Calculated properties

## Li4MnCo3O8 in C2/m
DFT (PBE) results
calculated band gap: 0.00 eV

## ordered Hf0.75Zr0.25O2 in Amm2, +1.6% biaxial strain in the (100) plane
r2SCAN meta-GGA results
energy relative to the unstrained cell: 4.577 meV/atom
mean in-plane stress, positive in tension: 4.335 GPa

## La2O3 in P6/mmm
WC results
remark: doubtful: it includes the strain energy of another functional's geometry
energy relative to the Ia-3 structure: 242.2 meV/atom

## PtPd3SiGe3 in Pm
SevenNet-l3i5 (machine-learned potential) results
shear modulus (Hill average): 27.20 GPa
Young's modulus (Hill average): 76.09 GPa

## TiMoN2 in P4/mmm
PET-OMat-S (machine-learned potential) results
elastic constant C44: 40.96 GPa
Poisson's ratio (Hill average): 0.363
longitudinal speed of sound in a polycrystal: 7.370 km/s
transverse speed of sound in a polycrystal: 3.414 km/s
elastic Debye temperature: 534.0 K

## InBPSb in R3m
DFT (PBEsol) results
lattice constant a: 3.904 Å
lattice constant c: 19.59 Å
density: 5.365 g/cm³
mean distance to the nearest neighbour: 2.189 Å
shortest distance from In to its first shell of neighbours: 2.484 Å
longest distance from In to its first shell of neighbours: 2.802 Å

## TiSiC2 in P63mc
DFT (PBEsol) results
lattice constant a: 3.169 Å
lattice constant c: 10.64 Å
density: 3.589 g/cm³
mean distance to the nearest neighbour: 1.928 Å
shortest distance from C to its first shell of neighbours: 1.902 Å
longest distance from C to its first shell of neighbours: 2.064 Å

## ScInGaN3 in P3m1, -2.4% biaxial strain in the (10-10) plane
PET-OMAD-S (machine-learned potential) results
volume: 10.7 Å³ per atom